Relaxed structures from a DFT study of an extra Cl atom in amorphous Ir45Ta55

They can include metastable forms, forms that only their symmetry keeps from distorting, and reference structures, such as a clean host or a free molecule. Many lattices were held, and may come from another functional. Learned potentials proposed many of the starting structures, and made any amorphous part.

A cell of the glass with one added Cl atom (1 Cl, 45 Ir and 55 Ta atoms), relaxed in r2SCAN:
101
Lattice="11.7076 0.1298 0.325 0.1276 11.9783 -0.3581 0.3286 -0.3598 11.9622" pbc="T T T"
Ta 2.44 4.682 -0.042
Ta 10.784 9.693 0.012
Ir 8.882 12.021 -0.043
Ta 1.494 1.585 0.332
Ta 4.147 6.967 0.633
Ir 3.874 9.658 0.621
Ta 8.854 7.484 0.748
Ta 6.272 11.296 0.69
Ta 10.25 2.481 0.752
Ta 11.557 6.553 0.792
Ir 4.991 3.696 1.173
Ir 11.442 11.852 1.178
Ir 9.444 5.018 1.515
Ir 0.406 3.897 1.596
Ta 1.433 9.125 1.675
Ta 4.336 1.26 1.766
Ta 7.281 2.225 1.799
Ta 6.156 8.517 1.792
Ta 6.794 5.545 1.856
Ir 1.895 6.41 1.937
Ir 2.186 11.798 2.084
Ir 10.497 8.626 2.412
Ta 8.476 10.187 2.453
Ir 4.303 5.576 2.893
Ta 9.299 0.761 3.04
Ta 0.343 1.591 3.035
Ta 2.601 3.659 3.013
Ta 4.314 10.642 3.064
Ir 3.714 8.154 3.161
Ta 9.894 3.393 3.504
Ir 7.878 7.662 3.496
Ta 10.358 6.255 3.7
Ta 5.682 3.458 3.825
Ta 11.287 10.945 3.81
Ir 0.639 7.89 3.913
Ta 6.308 0.42 3.993
Ir 3.613 1.628 4.204
Ir 7.957 4.985 4.179
Ir 2.044 10.051 4.35
Ir 0.356 3.909 4.58
Ta 2.364 6.152 4.711
Ta 5.719 6.59 4.697
Ir 7.937 2.3 4.829
Ta 6.737 9.539 4.928
Ir 8.7 11.498 5.044
Ir 9.797 8.817 5.088
Ta 1.567 0.497 5.375
Ir 4.528 11.317 5.465
Ta 10.523 1.427 5.825
Ta 4.009 8.72 5.823
Ta 3.582 4.001 5.906
Ir 5.508 1.891 6.12
Ta 11.487 6.381 6.137
Ta 9.576 4.176 6.292
Ta 8.393 6.753 6.381
Ir 1.504 8.301 6.385
Ta 6.584 4.461 6.5
Ta 11.45 10.55 6.597
Ta 0.839 3.457 7.049
Ir 4.369 6.223 7.012
Ir 2.342 10.784 7.038
Ir 6.74 11.522 7.047
Ir 3.058 1.682 7.191
Ta 8.646 9.684 7.231
Ta 7.914 1.878 7.347
Ir 6.231 8.595 7.423
Ir 0.424 0.852 7.809
Ta 1.878 6.122 7.81
Ir 10.612 8.21 7.761
Ir 9.535 0.113 8.265
Ta 4.625 10.47 8.278
Ir 10.593 5.516 8.42
Ir 10.238 2.81 8.478
Cl 5.7 3.463 8.602
Ir 3.313 8.339 8.57
Ir 6.412 6.372 8.777
Ta 5.264 1.164 8.941
Ta 8.098 4.485 8.939
Ta 0.896 9.334 8.861
Ta 3.189 3.655 8.951
Ta 2.426 0.421 9.477
Ta 8.606 7.515 9.475
Ta 7.308 10.905 9.628
Ir 9.841 9.943 9.692
Ir 3.872 6.073 9.819
Ir 1.127 5.116 10.089
Ta 0.499 2.581 10.203
Ir 11.146 7.383 10.32
Ta 8.872 1.625 10.437
Ta 5.501 8.576 10.452
Ta 11.365 -0.009 10.662
Ta 5.616 4.4 10.783
Ta 10.143 4.681 10.815
Ir 4.681 11.372 10.768
Ta 2.073 7.641 10.905
Ir 3.914 2.14 11.073
Ta 2.158 10.427 11.228
Ir 6.495 1.213 11.421
Ir 6.988 6.538 11.476
Ir 8.127 9.16 11.608
Ir 7.924 3.647 11.736

A cell of the glass with one added Cl atom (1 Cl, 45 Ir and 55 Ta atoms), relaxed in r2SCAN:
101
Lattice="11.7076 0.1298 0.325 0.1276 11.9783 -0.3581 0.3286 -0.3598 11.9622" pbc="T T T"
Ir 8.923 11.906 -0.06
Ta 1.405 1.502 0.349
Ta 4.369 6.781 0.592
Ir 3.94 9.68 0.594
Ta 10.144 2.388 0.736
Ta 11.45 6.276 0.668
Ta 8.875 7.452 0.822
Ta 6.352 11.318 0.796
Cl 1.915 7.022 0.957
Ir 5.09 3.781 1.102
Ir 11.422 11.757 1.225
Ir 0.336 3.74 1.466
Ir 9.38 4.921 1.467
Ta 4.367 1.18 1.642
Ta 7.249 2.246 1.783
Ta 6.159 8.464 1.76
Ta 1.452 9.361 1.764
Ta 6.872 5.504 1.98
Ir 2.193 11.923 2.161
Ir 10.604 8.632 2.346
Ta 8.511 10.11 2.442
Ta 2.742 3.156 2.57
Ir 4.044 5.476 2.861
Ta 9.201 0.727 3.04
Ta 0.15 1.561 3.015
Ta 1.396 5.725 3.05
Ir 3.744 8.219 3.078
Ta 4.353 10.651 3.062
Ta 9.697 3.439 3.466
Ir 7.769 7.608 3.588
Ta 10.189 6.338 3.701
Ta 5.569 3.425 3.821
Ta 11.243 10.952 3.905
Ta 6.303 0.459 4.008
Ir 0.614 8.019 3.96
Ir 3.714 1.55 4.327
Ir 0.328 3.771 4.412
Ir 2.102 10.124 4.388
Ir 7.7 5.036 4.545
Ta 5.537 6.604 4.632
Ir 7.881 2.308 4.871
Ta 6.732 9.56 4.943
Ir 2.747 6.618 5.047
Ir 9.759 8.886 5.029
Ir 8.691 11.494 5.053
Ta 1.499 0.567 5.352
Ir 4.627 11.338 5.476
Ta 3.275 4.1 5.612
Ta 10.427 1.432 5.852
Ta 4.081 8.828 5.903
Ta 11.708 6.327 6.049
Ir 5.459 2.062 6.263
Ta 9.57 4.208 6.286
Ta 8.453 6.828 6.435
Ir 1.479 8.464 6.432
Ta 6.317 4.364 6.735
Ta 11.433 10.607 6.69
Ta 0.811 3.432 7.004
Ir 2.429 10.87 7.045
Ir 4.528 6.247 7.059
Ir 6.788 11.644 7.115
Ir 3.007 1.737 7.161
Ta 8.624 9.712 7.234
Ta 7.887 1.989 7.417
Ir 6.278 8.618 7.576
Ta 1.98 6.255 7.727
Ir 10.595 8.148 7.666
Ir 0.428 0.862 7.846
Ir 9.514 0.156 8.309
Ir 10.764 5.496 8.28
Ta 4.731 10.622 8.291
Ir 10.253 2.805 8.479
Ir 3.407 8.414 8.582
Ta 3.319 3.755 8.711
Ir 6.494 6.26 8.78
Ta 0.905 9.397 8.826
Ta 5.317 1.521 8.934
Ta 8.17 4.467 8.941
Ta 2.477 0.492 9.487
Ta 8.655 7.506 9.493
Ir 9.887 9.923 9.627
Ta 7.357 11.002 9.69
Ir 3.986 6.048 9.818
Ir 1.19 5.011 9.89
Ta 0.443 2.58 10.179
Ir 11.259 7.367 10.227
Ta 8.82 1.65 10.413
Ta 5.677 4.05 10.411
Ta 5.577 8.588 10.463
Ta 11.379 -0.016 10.667
Ta 10.139 4.761 10.729
Ir 4.725 11.375 10.72
Ta 2.1 7.711 10.752
Ir 3.807 2.113 11.173
Ta 2.21 10.402 11.204
Ir 6.417 1.365 11.378
Ir 7.077 6.409 11.45
Ir 8.126 9.092 11.542
Ir 7.899 3.667 11.699
Ta 2.825 4.29 11.784
Ta 11.109 9.276 11.914

A cell of the glass after its guest was taken out (45 Ir and 55 Ta atoms), relaxed in r2SCAN:
100
Lattice="11.7076 0.1298 0.325 0.1276 11.9783 -0.3581 0.3286 -0.3598 11.9622" pbc="T T T"
Ir 8.883 11.951 -0.074
Ta 2.474 4.715 -0.045
Ta 1.427 1.527 0.38
Ir 3.846 9.695 0.633
Ta 10.192 2.44 0.73
Ta 4.107 6.903 0.664
Ta 8.834 7.415 0.674
Ta 11.594 6.524 0.754
Ta 6.301 11.339 0.793
Ir 5.079 3.716 1.091
Ir 11.421 11.806 1.19
Ir 0.314 3.879 1.504
Ir 9.347 5.005 1.488
Ta 4.328 1.185 1.675
Ta 1.405 9.129 1.692
Ta 7.285 2.252 1.79
Ta 6.097 8.496 1.756
Ta 6.76 5.545 1.89
Ir 2.153 11.816 2.173
Ir 10.522 8.615 2.365
Ta 8.481 10.134 2.441
Ta 1.501 6.118 2.637
Ta 2.692 3.196 2.687
Ir 4.027 5.433 2.811
Ta 9.258 0.755 3.035
Ta 0.229 1.6 3.057
Ir 3.634 8.104 3.107
Ta 4.33 10.614 3.078
Ta 9.822 3.444 3.497
Ir 7.764 7.645 3.506
Ta 10.251 6.283 3.642
Ta 5.609 3.414 3.799
Ta 11.272 10.929 3.859
Ta 6.318 0.434 4.03
Ir 0.562 8.059 3.98
Ir 3.724 1.53 4.341
Ir 7.794 5.021 4.339
Ir 0.502 3.985 4.383
Ir 2.124 10.067 4.424
Ta 5.529 6.549 4.586
Ir 7.909 2.323 4.826
Ta 6.707 9.526 4.942
Ir 2.584 6.375 5.032
Ir 9.721 8.853 5.045
Ir 8.731 11.509 5.03
Ta 1.547 0.493 5.37
Ir 4.632 11.289 5.491
Ta 3.481 4.039 5.71
Ta 10.502 1.466 5.836
Ta 4.038 8.717 5.899
Ta 11.622 6.363 6.06
Ir 5.514 2.033 6.261
Ta 9.595 4.21 6.277
Ta 8.413 6.792 6.345
Ir 1.481 8.393 6.447
Ta 6.43 4.378 6.639
Ta 11.437 10.579 6.683
Ta 0.881 3.464 6.963
Ir 4.583 6.294 7.013
Ir 2.408 10.799 7.07
Ir 6.816 11.615 7.098
Ir 3.072 1.715 7.176
Ta 8.63 9.706 7.223
Ta 7.933 1.97 7.378
Ir 6.281 8.615 7.589
Ir 10.57 8.135 7.702
Ir 0.46 0.865 7.812
Ta 2.056 6.195 7.761
Ir 9.54 0.145 8.296
Ir 10.85 5.467 8.341
Ta 4.714 10.612 8.27
Ir 10.302 2.8 8.471
Ir 3.387 8.407 8.634
Ir 6.495 6.205 8.76
Ta 5.332 1.487 8.923
Ta 3.254 3.653 8.877
Ta 8.211 4.454 8.9
Ta 0.877 9.31 8.868
Ta 2.465 0.483 9.493
Ta 8.568 7.554 9.473
Ir 9.859 9.937 9.651
Ta 7.337 10.995 9.67
Ir 4.006 6.041 9.886
Ir 1.231 5.137 10.003
Ta 0.532 2.598 10.215
Ir 11.151 7.359 10.284
Ta 8.83 1.683 10.395
Ta 5.676 4.043 10.432
Ta 5.492 8.638 10.488
Ta 11.356 -0.001 10.62
Ir 4.681 11.389 10.734
Ta 10.231 4.698 10.792
Ta 2.097 7.636 10.881
Ir 3.817 2.135 11.161
Ta 2.161 10.415 11.23
Ir 6.441 1.33 11.387
Ir 6.868 6.48 11.445
Ir 8.079 9.111 11.555
Ir 7.908 3.684 11.697
Ta 11.096 9.312 11.945

A cell of the glass with one added Cl atom (1 Cl, 45 Ir and 55 Ta atoms), relaxed in r2SCAN:
101
Lattice="11.7852 0.1401 -0.0388 0.136 12.0174 -0.0466 -0.0385 -0.0461 11.847" pbc="T T T"
Ta 4.853 1.87 0.091
Ta 6.937 6.542 0.086
Ir 2.341 10.089 0.136
Ta 11.485 11.288 0.057
Ta 9.238 1.487 0.307
Ta 11.355 6.082 0.288
Ta 0.235 3.138 0.588
Ta 8.777 4.137 0.736
Ta 4.829 9.057 0.829
Ir 2.014 5.105 0.93
Ta 2.153 0.581 1.031
Ta 6.954 11.423 1.131
Ir 4.357 6.557 1.157
Ir 7.846 8.871 1.332
Ta 1.879 7.851 1.581
Ir 7.052 2.027 1.844
Ta 5.603 4.283 1.904
Ta 10.771 8.812 1.957
Ir 11.35 1.247 2.067
Ir 3.306 2.906 2.167
Ir 4.636 0.424 2.398
Ta 9.277 6.525 2.502
Ir 0.611 10.624 2.53
Ta 9.526 11.459 2.548
Ir 10.376 3.773 2.566
Ir 0.289 5.98 2.941
Ta 6.388 7.093 2.866
Ta 3.153 10.393 2.946
Ir 5.817 9.883 3.147
Ir 7.834 4.549 3.31
Ta 1.018 3.502 3.375
Ta 3.034 5.599 3.36
Ir 3.881 8.033 3.51
Ir 6.939 0.109 3.825
Ta 2.402 1.063 3.899
Ta 8.363 9.194 3.9
Ta 8.723 2.044 3.96
Ta 5.406 2.371 4.179
Ta 1.447 8.154 4.252
Ir 10.625 7.584 4.483
Ir 5.482 5.067 4.588
Ta 11.004 10.185 4.628
Ta 11.378 1.023 4.717
Ir 4.683 11.756 5.038
Ir 3.174 3.658 5.12
Ta 10.318 4.492 5.161
Ir 1.624 10.988 5.17
Ta 8.211 6.654 5.269
Ir 5.867 7.924 5.262
Ir 9.054 11.741 5.485
Ta 1.011 5.489 5.766
Ir 0.846 2.69 5.906
Ta 7.553 3.772 5.891
Ta 6.669 10.27 5.949
Ta 3.63 6.471 6.048
Ta 3.725 9.542 5.968
Ta 6.681 1.2 6.449
Ir 9.438 9.063 6.479
Ta 3.253 1.273 6.744
Ta 9.705 1.997 6.859
Ir 10.527 6.599 6.896
Ta 0.423 8.594 6.863
Ir 6.435 5.995 7.013
Ta 4.933 3.694 7.066
Ir 11.187 11.31 7.168
Ir 2.293 11.008 7.697
Ir 11.583 4.228 7.796
Ir 8.893 4.61 7.88
Ta 5.229 8.086 7.987
Ta 0.475 1.168 8.106
Cl 7.296 9.25 8.147
Ta 8.488 11.416 8.084
Ir 2.482 7.988 8.158
Ta 5.273 11.493 8.229
Ta 2.315 3.451 8.358
Ta 8.597 7.266 8.438
Ir 3.747 5.617 8.654
Ta 7.719 2.431 8.836
Ir 5.009 1.982 9.047
Ta 11.59 6.896 9.166
Ir 10.214 9.499 9.154
Ta 6.396 5.164 9.332
Ta 0.805 10.059 9.472
Ir 9.749 0.887 9.613
Ta 3.677 9.687 9.725
Ta 2.801 0.582 9.783
Ta 10.457 3.503 10.009
Ir 1.193 4.87 10.19
Ir 6.986 0.388 10.396
Ir 5.057 7.338 10.444
Ir 8.9 5.622 10.455
Ta 6.656 9.598 10.458
Ir 0.353 1.143 10.726
Ta 2.366 7.177 10.762
Ta 4.173 4.697 11.093
Ir 2.54 2.735 11.206
Ir 6.685 3.375 11.152
Ta 9.342 8.056 11.217
Ir 0.099 8.375 11.345
Ir 4.749 11.354 11.41
Ir 9.005 10.739 11.483

A cell of the glass with one added Cl atom (1 Cl, 45 Ir and 55 Ta atoms), relaxed in r2SCAN:
101
Lattice="11.7852 0.1401 -0.0388 0.136 12.0174 -0.0466 -0.0385 -0.0461 11.847" pbc="T T T"
Ta 9.168 1.388 0.104
Ir 2.383 10.033 0.063
Ta 6.888 6.401 0.186
Ir 11.094 3.533 0.312
Ta 11.525 11.198 0.286
Ta 11.357 6.16 0.437
Ta 4.851 9.054 0.821
Ir 1.934 5.151 1.008
Ta 2.385 0.368 1.093
Ir 4.281 6.603 1.217
Ta 6.972 11.413 1.166
Ta 8.823 4.08 1.305
Ir 7.708 8.842 1.339
Ta 1.85 7.983 1.594
Ir 0.103 1.242 1.806
Ta 10.681 8.941 1.948
Ir 7.214 1.937 1.973
Ta 5.564 4.15 2.047
Ir 3.322 2.956 2.107
Ir 4.662 0.51 2.416
Ta 9.232 6.754 2.626
Ta 9.495 11.737 2.581
Ir 0.636 10.704 2.704
Ir 0.226 6.151 2.948
Ta 6.281 7.122 2.935
Ta 0.88 3.602 3.119
Ta 3.154 10.454 3.106
Cl 10.284 3.299 3.245
Ir 5.738 9.876 3.161
Ta 2.968 5.63 3.384
Ir 7.725 4.91 3.463
Ir 3.78 8.039 3.594
Ta 8.361 9.338 3.811
Ir 7.029 12.049 3.878
Ta 2.407 1.225 3.991
Ta 8.476 2.053 4.229
Ta 5.396 2.383 4.296
Ta 1.36 8.314 4.296
Ta 11.224 1.061 4.364
Ir 10.631 7.703 4.63
Ir 5.331 5.09 4.706
Ta 10.964 10.282 4.749
Ir 3.07 3.639 5.041
Ir 4.582 11.739 5.103
Ta 10.081 4.601 5.299
Ir 5.723 7.901 5.343
Ir 1.651 11.158 5.31
Ta 8.122 6.852 5.534
Ta 0.768 5.643 5.562
Ir 9.005 11.799 5.656
Ir 0.674 2.654 5.751
Ta 6.667 10.222 5.934
Ta 7.465 3.847 6.045
Ta 3.652 9.49 6.136
Ta 3.5 6.422 6.155
Ir 9.128 9.124 6.465
Ta 6.615 1.18 6.551
Ta 3.254 1.283 6.867
Ta 9.663 1.988 6.935
Ta 0.384 8.635 6.995
Ta 4.872 3.605 7.094
Ir 6.291 5.948 7.132
Ir 10.425 6.788 7.075
Ir 11.17 11.313 7.264
Ta 2.128 4.077 7.538
Ir 11.398 4.316 7.656
Ir 2.28 10.988 7.846
Ir 8.754 4.763 8.045
Ta 5.646 8.356 7.971
Ta 0.518 1.262 8.106
Ir 2.551 7.986 8.085
Ta 8.336 10.995 8.195
Ta 5.293 11.181 8.201
Ir 3.816 5.649 8.745
Ir 5.363 1.584 8.923
Ta 8.12 7.318 8.921
Ir 10.141 9.148 9.001
Ta 7.733 2.47 9.078
Ir 9.692 0.778 9.392
Ir 3.355 2.967 9.523
Ta 6.348 5.038 9.483
Ta 11.154 6.477 9.458
Ta 0.587 10.309 9.575
Ta 10.548 3.286 9.747
Ta 3.649 9.523 9.734
Ta 2.709 0.45 9.973
Ir 1.342 4.82 10.041
Ta 6.788 9.444 10.408
Ir 7.111 0.226 10.464
Ir 5.133 7.334 10.48
Ir 0.236 1.009 10.773
Ir 9.07 5.356 10.843
Ta 2.342 7.073 10.793
Ir 0.122 8.379 11.229
Ta 4.144 4.68 11.309
Ir 4.849 11.304 11.295
Ir 6.903 3.385 11.448
Ta 9.306 7.994 11.353
Ir 9.096 10.64 11.631
Ta 1.874 2.759 11.65
Ta 4.801 1.856 11.805

A cell of the glass after its guest was taken out (45 Ir and 55 Ta atoms), relaxed in r2SCAN:
100
Lattice="11.7852 0.1401 -0.0388 0.136 12.0174 -0.0466 -0.0385 -0.0461 11.847" pbc="T T T"
Ir 9.088 10.704 -0.072
Ta 4.773 1.87 0.087
Ir 2.415 10.105 0.076
Ta 9.181 1.386 0.214
Ta 6.815 6.47 0.167
Ta 11.336 6.054 0.303
Ta 11.504 11.116 0.378
Ir 11.112 3.478 0.817
Ta 4.84 9.067 0.807
Ta 8.756 4.131 1.02
Ir 1.897 5.145 0.975
Ta 2.242 0.442 1.168
Ir 4.204 6.612 1.161
Ta 6.928 11.406 1.192
Ir 7.688 8.745 1.324
Ta 1.814 7.983 1.57
Ir 7.162 1.992 1.941
Ta 5.6 4.227 1.981
Ta 10.733 8.831 2.003
Ir 11.501 1.243 2.143
Ir 3.297 2.974 2.098
Ir 4.631 0.49 2.441
Ta 9.275 6.537 2.594
Ta 9.602 11.625 2.642
Ir 0.657 10.572 2.742
Ir 0.253 6.13 2.942
Ta 6.303 7.051 2.892
Ta 0.791 3.502 3.083
Ta 3.175 10.402 3.103
Ir 5.774 9.87 3.177
Ta 2.989 5.586 3.327
Ir 7.923 4.534 3.42
Ir 3.83 8.012 3.582
Ta 8.363 9.233 3.828
Ir 6.924 0.072 3.926
Ta 2.428 1.204 4.006
Ta 8.646 2.017 4.118
Ta 5.442 2.367 4.255
Ta 1.461 8.276 4.41
Ir 5.488 5.076 4.587
Ir 10.596 7.69 4.574
Ta 11.389 0.939 4.746
Ta 10.986 10.207 4.803
Ir 3.153 3.648 5.026
Ta 10.16 4.466 5.125
Ir 4.613 11.724 5.098
Ta 8.107 6.662 5.341
Ir 5.804 7.935 5.322
Ir 1.71 11.114 5.326
Ta 0.807 5.702 5.519
Ir 0.649 2.838 5.647
Ir 9.052 11.759 5.6
Ta 6.689 10.261 5.937
Ta 7.516 3.763 6.042
Ta 3.61 6.389 6.09
Ta 3.693 9.487 6.245
Ta 6.638 1.191 6.545
Ir 9.123 9.013 6.544
Ta 3.247 1.237 6.836
Ir 10.4 6.585 6.87
Ta 9.708 2.039 7.002
Ta 4.892 3.601 7.089
Ir 6.328 5.934 7.078
Ta 0.091 8.635 7.17
Ir 11.266 11.544 7.284
Ta 2.12 4.096 7.468
Ir 11.388 4.224 7.724
Ir 2.394 7.894 7.893
Ir 2.24 11.062 7.887
Ir 8.788 4.714 7.993
Ta 5.694 8.342 8.014
Ta 8.374 11.138 8.142
Ta 5.285 11.212 8.248
Ta 0.548 1.461 8.404
Ta 8.323 7.491 8.565
Ir 3.867 5.644 8.695
Ir 5.386 1.648 8.962
Ta 7.802 2.499 9.093
Ir 10.117 9.433 9.147
Ta 11.112 6.584 9.294
Ir 3.243 2.914 9.427
Ta 6.379 5.174 9.446
Ir 9.732 0.847 9.457
Ta 3.564 9.466 9.62
Ta 0.555 10.56 9.678
Ir 1.314 4.855 9.938
Ta 2.734 0.45 10.063
Ta 10.587 3.571 10.085
Ir 7.139 0.188 10.426
Ir 5.048 7.405 10.437
Ta 6.829 9.503 10.388
Ir 8.83 5.567 10.596
Ta 2.301 7.08 10.722
Ir 0.077 1.1 11.072
Ta 4.102 4.691 11.233
Ir 0.16 8.4 11.184
Ir 4.848 11.312 11.242
Ir 6.701 3.38 11.326
Ta 9.331 8.014 11.332
Ta 1.806 2.832 11.589

A cell of the glass after its guest was taken out (45 Ir and 55 Ta atoms), relaxed in r2SCAN:
100
Lattice="11.7852 0.1401 -0.0388 0.136 12.0174 -0.0466 -0.0385 -0.0461 11.847" pbc="T T T"
Ta 4.645 1.842 0.079
Ta 6.886 6.569 0.137
Ir 2.391 10.108 0.086
Ta 9.224 1.427 0.278
Ta 11.429 6.008 0.294
Ta 11.513 11.172 0.269
Ta 8.569 4.078 0.719
Ta 4.854 9.102 0.811
Ir 2.034 5.205 0.975
Ta 6.909 11.431 1.142
Ta 2.188 0.471 1.22
Ir 4.33 6.64 1.19
Ir 7.759 8.824 1.359
Ta 1.862 7.948 1.576
Ir 7 1.997 1.872
Ta 5.569 4.281 1.937
Ta 10.797 8.832 2.017
Ir 11.378 1.365 2.064
Ir 3.349 2.937 2.15
Ir 10.312 3.843 2.413
Ir 4.598 0.448 2.459
Ta 9.267 6.533 2.517
Ta 9.561 11.518 2.597
Ir 0.635 10.684 2.681
Ir 0.226 6.014 2.901
Ta 6.344 7.093 2.913
Ta 0.963 3.417 3.046
Ta 3.154 10.393 3.092
Ir 5.777 9.883 3.172
Ir 7.803 4.59 3.333
Ta 2.991 5.611 3.374
Ir 3.85 8.017 3.595
Ta 8.361 9.218 3.847
Ir 6.953 0.073 3.868
Ta 8.674 2.054 3.929
Ta 2.482 1.176 4.122
Ta 5.455 2.384 4.228
Ta 1.437 8.233 4.35
Ir 10.589 7.632 4.516
Ir 5.462 5.079 4.616
Ta 11.361 0.954 4.664
Ta 11.005 10.182 4.774
Ir 3.174 3.658 5.081
Ta 10.222 4.439 5.059
Ir 4.663 11.736 5.115
Ta 8.148 6.649 5.317
Ir 5.843 7.949 5.345
Ir 1.669 11.053 5.293
Ta 0.838 5.643 5.526
Ir 9.087 11.76 5.528
Ir 0.702 2.782 5.67
Ta 7.557 3.773 5.945
Ta 6.723 10.264 5.951
Ta 3.598 6.409 6.116
Ta 3.719 9.502 6.216
Ta 6.681 1.196 6.491
Ir 9.185 9.025 6.52
Ta 3.32 1.252 6.901
Ta 9.717 2.025 6.937
Ir 10.425 6.575 6.863
Ta 4.937 3.612 7.105
Ir 6.353 5.919 7.075
Ta 0.164 8.577 7.103
Ir 11.223 11.44 7.288
Ta 2.128 4.066 7.517
Ir 11.395 4.191 7.756
Ir 2.274 11.073 7.839
Ir 8.779 4.691 7.983
Ir 2.444 7.959 7.966
Ta 5.667 8.304 8.002
Ta 8.404 11.174 8.112
Ta 5.341 11.222 8.248
Ta 0.506 1.384 8.261
Ta 8.336 7.508 8.597
Ir 3.856 5.656 8.696
Ir 5.339 1.672 8.958
Ta 7.798 2.47 9.002
Ir 10.136 9.401 9.134
Ta 11.152 6.575 9.287
Ta 6.45 5.19 9.443
Ir 9.718 0.83 9.497
Ir 3.2 2.912 9.517
Ta 0.63 10.37 9.598
Ta 3.625 9.52 9.653
Ir 1.285 4.847 10.02
Ta 2.643 0.471 10.067
Ta 10.57 3.445 10.076
Ir 7.119 0.205 10.388
Ir 5.073 7.388 10.442
Ta 6.842 9.491 10.373
Ir 8.955 5.591 10.603
Ta 2.318 7.116 10.727
Ir 0.144 1.087 10.937
Ir 6.513 3.289 11.195
Ta 4.115 4.723 11.197
Ir 0.154 8.353 11.241
Ir 4.829 11.318 11.228
Ta 9.38 8.047 11.346
Ta 1.678 2.866 11.691
Ir 9.052 10.694 11.702

A cell of the glass with one added Cl atom (1 Cl, 45 Ir and 55 Ta atoms), relaxed in r2SCAN:
101
Lattice="11.9287 0.1536 0.0631 0.1543 11.9629 -0.0994 0.0635 -0.0999 11.8183" pbc="T T T"
Ta 8.973 4.321 0.05
Ta 11.445 7.566 0.015
Ir 10.847 10.187 0.19
Ir 7.235 2.024 0.462
Ta 11.566 0.769 0.635
Ta 4.402 1.433 0.758
Ir 9.069 6.891 0.772
Ta 1.678 2.56 0.977
Ir 1.242 5.369 1.115
Ir 6.267 7.727 1.126
Ta 4.838 10.204 1.063
Ir 11.093 3.403 1.228
Ta 3.423 7.541 1.197
Ta 8.176 9.649 1.191
Ir 6.883 11.795 1.686
Ir 2.589 11.938 1.727
Ta 3.684 4.41 1.758
Ta 6.506 4.645 1.874
Ir 1.04 7.944 2.049
Ta 0.536 10.437 2.221
Ta 8.935 2.143 2.279
Ir 9.904 11.653 2.422
Ir 10.302 8.767 2.499
Ir 8.946 4.803 2.737
Ir 5.668 2.335 2.83
Ta 11.102 6.229 2.838
Ir 3.134 9.481 2.919
Ir 0.126 1.276 3.122
Ta 8.109 7.415 3.124
Ta 0.713 3.857 3.436
Ta 5.131 7.03 3.405
Ir 6.366 9.552 3.438
Ta 3.024 2.221 3.515
Ta 4.849 11.768 3.487
Ta 2.419 6.408 3.747
Ir 7.375 0.352 4.229
Ta 4.901 4.314 4.447
Ta 2.19 11.66 4.441
Ta 0.286 8.469 4.488
Ta 9.038 10.11 4.534
Ir 7.727 2.985 4.559
Ir 11.598 11.176 4.716
Ir 7.138 5.625 4.755
Ta 9.852 1.328 5.014
Ir 9.887 7.609 5.144
Ta 9.652 4.522 5.25
Ta 4.047 9.096 5.318
Ir 2.353 4.511 5.511
Ta 6.8 8.032 5.647
Ta 5.291 1.738 5.731
Ir 11.704 3.024 5.763
Ta 11.901 5.945 5.806
Ta 6.543 10.965 6.017
Ir 2.501 1.882 6.068
Ir 1.948 7.278 6.235
Ir 1.631 9.925 6.246
Ta 4.493 6.433 6.356
Ir 3.913 11.426 6.479
Ir 7.768 1.475 6.863
Ta 6.85 4.077 6.913
Ir 10.032 11.56 6.914
Ta 0.443 0.493 6.953
Ir 8.531 9.215 7.078
Ir 4.309 3.709 7.244
Ta 11.238 9.247 7.279
Ta 9.228 6.678 7.54
Ta 1.343 3.521 7.853
Ir 10.863 4.621 7.909
Ta 10.058 2.143 8.01
Ta 5.535 9.413 8.033
Ir 5.691 0.276 8.283
Ir 2.648 5.706 8.295
Ir 6.738 7.144 8.28
Ta 2.786 8.705 8.381
Ta 3.197 1.234 8.568
Ta 0.159 6.746 8.637
Ir 1.722 11.106 8.714
Ta 8.269 11.228 8.69
Ir 8.342 4.278 8.848
Ta 5.087 5.383 9.105
Ta 11.13 11.446 9.446
Ta 7.408 1.938 9.604
Ta 0.485 1.781 9.754
Ta 9.606 8.735 9.804
Ir 0.449 8.901 9.849
Ir 4.116 10.713 9.97
Ir 9.964 6.054 10.057
Cl 4.808 2.276 10.254
Ta 2.825 3.727 10.521
Ta 4.754 8.218 10.498
Ta 2.302 6.655 10.58
Ir 7.274 9.174 10.606
Ir 9.84 2.032 10.665
Ta 7.355 6.462 10.725
Ta 12.002 4.588 10.803
Ta 6.362 11.473 10.79
Ir 6.604 4.091 10.947
Ir 2.209 0.56 11.089
Ta 2.225 9.822 11.534
Ta 9.011 11.822 11.497
Ir 4.693 5.654 11.698
